Simulation summary

In$_{5}$AsSb$_{4}$ (space group R3m) / optB88-vdW / formation energy: -0.1 eV/atom
Sc$_{2}$N$_{3}$ (space group P$\bar{3}$m1) / PBEsol / formation energy: -0.6 eV/atom
BaLi$_{4}$Y$_{4}$ (space group I4/mmm) / HSE06 / formation energy: 0.3 eV/atom
YSc$_{2}$Se$_{3}$ (space group P$\bar{3}$m1) / RPA@r2SCAN / formation energy: -1.8 eV/atom
IrCoSi (space group P4/nmm) / TPSS (remark: doubtful: it includes the strain energy of another functional's geometry) / formation energy: -0.4 eV/atom
VMoS4 (space group C2/m) / r2SCAN+D3(BJ) / formation energy: -1.1 eV/atom
Mn2Rh3As (space group P-3m1) / TM / formation energy: -0.3 eV/atom
CdHf$_{2}$Mo (space group P4/mmm) / RPA@r2SCAN / formation energy: -0.1 eV/atom
Tl$_{2}$NiCl$_{5}$ (space group I4mm) / PBEsol / formation energy: -0.8 eV/atom
KHfCl$_{3}$ (space group P6$_{3}$/mmc) / r²SCAN / formation energy: -1.7 eV/atom
RuSi (space group Pmmn) / HSE06 (remark: doubtful: it includes the strain energy of another functional's geometry) / formation energy: -0.6 eV/atom [observed: RuSi (phase not stated): formation enthalpy -84.098 kJ/mol]
ScAl$_{6}$BN$_{8}$ (space group P3m1) / SCAN (remark: doubtful: it includes the strain energy of another functional's geometry) / formation energy: -1.4 eV/atom
Cs$_{2}$Eu$_{2}$PAs (space group P4mm) / PBEsol / formation energy: -0.8 eV/atom
TaRh (space group P4/nmm) / r²SCAN / formation energy: -0.4 eV/atom
HfTiCo2B6 (space group No. 12) / HSE06 (remark: doubtful: it includes the strain energy of another functional's geometry) / formation energy: -0.6 eV/atom
TaW$_{6}$Nb (space group P4/mmm) / PET-OMat-S (machine-learned potential) / formation energy: -0.1 eV/atom
carbon diselenide (space group P$\bar{3}$m1) / SOGGA11 (remark: doubtful: it includes the strain energy of another functional's geometry) / formation energy: 1.5 eV/atom
Ir2Co3PtAl2 (space group Pmmm) / HSE06 (remark: doubtful: it includes the strain energy of another functional's geometry) / formation energy: -0.6 eV/atom
Sc$_{4}$SiO$_{8}$ (space group C2/m) / MACE-MPA-0 (machine-learned potential) / formation energy: -3.4 eV/atom
C$_{8}$H$_{9}$FN$_{2}$O$_{3}$ (space group P$\bar{1}$) / LDA (remark: doubtful: it includes the strain energy of another functional's geometry) / formation energy: -0.6 eV/atom
Ru$_{6}$In$_{5}$P (space group Immm) / SG4 (remark: doubtful: it includes the strain energy of another functional's geometry) / formation energy: 0.0 eV/atom
RuNiCu$_{5}$Al (space group Pmm2) / LAK (remark: doubtful: it includes the strain energy of another functional's geometry) / formation energy: 0.0 eV/atom
Pd$_{5}$Ni (space group C2/m) / PET-OMat-S (machine-learned potential) / formation energy: 0.0 eV/atom
Ge$_{2}$BiSbTe$_{5}$ (space group P1) / PBEsol / formation energy: -0.1 eV/atom
MgZn$_{2}$Te$_{3}$ (space group Cm) / HSE06 / formation energy: -0.7 eV/atom
Ca$_{4}$Fe$_{4}$P$_{4}$CN$_{3}$ (space group I4mm) / HSE06 (remark: doubtful: it includes the strain energy of another functional's geometry) / formation energy: -0.5 eV/atom
Hf$_{2}$Ir$_{2}$Co$_{2}$GaAl (space group P$\bar{4}$m2) / PBEsol / formation energy: -0.7 eV/atom
Nb$_{4}$Mn$_{4}$Ni$_{4}$Zn$_{3}$Ga (space group P$\bar{4}$3m) / r²SCAN / formation energy: 0.0 eV/atom
RbTaCl$_{6}$ (space group C2/m) / PBEsol (remark: doubtful: it relaxed to a cell whose proportions differ from the given one's by over 8%) / formation energy: -1.6 eV/atom [observed: RbTaCl6 (phase not stated): formation enthalpy -1363.9 kJ/mol (single crystal, 298 K)]
Ru$_{3}$Ag$_{2}$Co$_{2}$ (space group C2/m) / MACE-MPA-0 (machine-learned potential) / formation energy: 0.4 eV/atom
Cu3SbTe4 (space group Pmm2), Aem2 order / HSE06 (remark: doubtful: it includes the strain energy of another functional's geometry) / formation energy: -0.1 eV/atom
NbCoSn (space group P$\bar{6}$2m) / PBEsol / formation energy: -0.1 eV/atom